DFT results

Calculations on a single Na adatom on bare AlN(10-10) with r²SCAN+rVV10 yield a shortest interatomic distance to N at the equilibrium adsorption site (lowest in energy) of 2.50 Å, a zad − z_top(clean) at the lowest-energy site of 1.90 Å, a Bader charge in the most favourable adsorption site of 0.81 e and an unsigned Hirshfeld spin moment of the adatom in its ground-state adsorption site of 0.22 μB.